First-principles data

Ru2Al3 in I4/mmm, free-standing 1.86 nm thick (101) film, 31 atomic layers, both faces Al-terminated and cut 0.58 Å above the next Al layer | RPBE on rescaled r2SCAN geometries | DOS at EF: 0.371 states/(eV atom)
Ir in Fm3̄m, No. 225, randomly distributed substitutional F on Ir sites, defect-to-lattice-site ratio 2.9:100 | r2SCAN on PBEsol geometries (remark: many defects may have changed form on relaxing; not fully relaxed) | DOS at EF: 0.86 states/(eV atom)
Al3Ti in I4/mmm, free-standing 2.88 nm thick (101) film, D022 structure, 33 atomic layers, both faces Al-terminated and cut 0.87 Å above the next Al layer | PBEsol on rescaled r2SCAN geometries | DOS at EF: 0.398 states/(eV atom)
NiSi in Pnma, No. 62, suspended (001)-oriented film, 1.11 nm in thickness,, slab of 16 atomic layers cleaved to leave Si 0.59 Å above the underlying Ni plane on each face, upper face carrying an ordered array of 5.9 N adatoms per nm² | RPBE on rescaled r2SCAN geometries | density of states at the Fermi energy per conductor atom: 0.466 states/(eV atom)
Zr₃Al as a non-crystalline solid, structure obtained by quenching the liquid | LDA on PBEsol geometries (remark: a learned potential made the glass) | density of states at the Fermi energy N(EF): 1.0 states/(eV atom) | energy above the Pm-3m crystal: 0.193 eV/atom
TaC in Fm3̄m, No. 225, suspended (110)-oriented film, 1.74 nm in thickness,, number of atomic layers N = 11 | RPBE on rescaled r2SCAN geometries | DOS at EF: 0.365 states/(eV atom)
Al₂Cu in I4/mcm, No. 140, randomly distributed substitutional Zr on Al sites, 2.9 defects per 100 lattice sites, i.e. 4% of the Al sublattice | LDA on PBEsol geometries (remark: many defects may have changed form on relaxing) | DOS at EF: 0.34 states/(eV atom)
NbAs in I4₁md, No. 109, suspended (100)-oriented film, 0.69 nm in thickness,, 4 atomic layers thick, top surface covered by an ordered fluorine overlayer at 2.4 atoms nm⁻² | r2SCAN (remark: a slightly lower magnetic state may exist) | density of states at the Fermi energy per conductor atom: 0.613 states/(eV atom)
TiSi2 in Fddd, randomly placed Zn atoms on Si sites, 2.9 per 100 lattice sites, or 4% of the Si sites | PBEsol | DOS at EF: 0.43 states/(eV atom)
WC in P6̄m2, No. 187, suspended (0001)-oriented film, 0.71 nm in thickness,, 5 atomic layers thick, W-terminated top and bottom, top side covered with 6.8 ordered O adatoms per nm² | RPBE on rescaled r2SCAN geometries | density of states at the Fermi energy per conductor atom: 0.270 states/(eV atom)
Re in P6₃/mmc, No. 194, suspended (0001)-oriented film, 2.9 nm in thickness,, number of atomic layers N = 13 | RPBE on rescaled r2SCAN geometries (remark: a lower magnetic state may have been missed) | DOS at EF: 0.770 states/(eV atom)
ScAl₃ in Pm3̄m, No. 221, randomly distributed substitutional W on Al sites, 5.8 defects per 100 lattice sites, i.e. 8% of the Al sublattice | r2SCAN on PBEsol geometries | DOS at EF: 0.36 states/(eV atom)
AlNi in Pm3̄m, No. 221, randomly distributed substitutional Cl on Ni sites, 11.8 defects per 100 lattice sites, i.e. 24% of the Ni sublattice | LDA on PBEsol geometries (remark: the lattice partly rebuilt itself on relaxing; a cell changed shape, which a film might not allow) | DOS at EF: 0.33 states/(eV atom)
Ru₆₅Nb₃₅ as a non-crystalline solid, structure obtained by quenching the liquid | LDA on PBEsol geometries (remark: a learned potential made the glass) | density of states at the Fermi energy N(EF): 0.92 states/(eV atom)
AlTi in P4/mmm, No. 123, suspended (111)-oriented film, 1.16 nm in thickness,, 5 atomic monolayers, 4-atom cell indexing | PBEsol on rescaled r2SCAN geometries | DOS at EF: 1.06 states/(eV atom)
HfSi₂ in Cmcm, No. 63, suspended (110)-oriented film, 0.47 nm in thickness,, 8 atomic planes, both surfaces truncated at the Si plane 0.38 Å above the next Si plane | RPBE on rescaled r2SCAN geometries | DOS at EF: 0.451 states/(eV atom)